Computed values

1. monoclinic Al4GeO8 (space group C2/m): MACE-MPA-0 (machine-learned potential) volume 10.2 Å³/atom
2. cubic Co3Ge (space group Pm-3m): rSCAN volume 11.4 Å³/atom